harmonic transition-state theory on r2SCAN+rVV10//rev-vdW-DF2 gives the formation of NH2NH* and H* from N2H4* on the Ru(0001) slab with EtCp preadsorbed at a surface density of 1.3 nm⁻² (1.59 nm² cell) (remark: the same calculation in rev-vdW-DF2 missed its lab check on clean surfaces' barriers) a log10 kf(200 °C) in s⁻¹ of 5.5, a log10 kf(300 °C) in s⁻¹ of 6.9, a log10 kf(400 °C) in s⁻¹ of 7.9 and a log10 kb (s⁻¹ per site, unit coverages) at 300 °C of -1.0.
harmonic transition-state theory on optB88-vdW//rev-vdW-DF2 predicts that H abstraction from adsorbed BHOC(CH3)(CHC(CH3)(O)), giving BOC(CH3)(CHC(CH3)(O))* + H*, on Mo(110) (remark: the same calculation in rev-vdW-DF2 missed its lab check on barriers) has a log10 kf(200 °C) in s⁻¹ of 10.7, a log10 kf(300 °C) in s⁻¹ of 11.2, a log10 kf(400 °C) in s⁻¹ of 11.6 and a log10 kb (s⁻¹ per site, unit coverages) at 300 °C of 11.0.